DFT results

When Ba4 Hf5 O15 Sr1 (R-3m) is calculated with r2SCAN, the m* of holes parallel to the (001) plane is 2.2 m_0 and the hole eff. mass (c direction) is 2.2 m_0. We ran r2SCAN+U on O6 Sc1 Sr2 W1 (P-1) and found that its hole eff. mass (14° from ab-plane normal) is 3.4 m_0 and its effective mass of holes in a direction inclined at 14° to [1−10] is 4.2 m_0. When Na1 O3 Rb1 Zr1 (C2/c) is calculated with r2SCAN, the effective mass of holes in a direction inclined at 14° to [10−1] is 2.0 m_0, the effective mass of holes in a direction inclined at 16° to [101] is 2.7 m_0 and the hole effective mass along the b axis is 35 m_0. When O6 P4 S1 (P21/c) is calculated with r2SCAN+rVV10, the effective mass of holes in a direction inclined at 20° to [10−1] is 0.63 m_0, the hole effective mass m_h* at 20° from [100] is 1.3 m_0 and the hole effective mass along the b axis is 7.8 m_0.